Calculated properties

According to r2SCAN+rVV10, Sn-site W (WSn) (6-fold site) in monoclinic tritin tetroxide (space group P21/c) (substitution level 1/12) (remark: doubtful: the moment doesn't fit the electron count, so bands are partly filled on this k-mesh) has a net spin magnetisation per cell of 1.778 Bohr magnetons and a largest on-site spin moment of 0.859 Bohr magnetons.
According to r²SCAN, a neutral N vacancy defect (VN) (site 4 of 6) in monoclinic Ga2AlN3 (space group Pm) (48-site supercell) has a net spin magnetisation per cell of 1 Bohr magnetons and a largest on-site spin moment of 0.100 Bohr magnetons.